DFT results

When a (1 2 1)-oriented YZr3Ir2 surface (space group Pmc21) is calculated with r²SCAN, the specific surface energy is 1.69 J/m².